Calculated properties

compound & functional & minimum interfacial distance [Å] & interfacial dipole [eV] \\
\hline
film of W2C (010) (Pbcn) on Ca3PN (110) (Pm-3m) & r²SCAN+rVV10 & 1.85 & 3.90 \\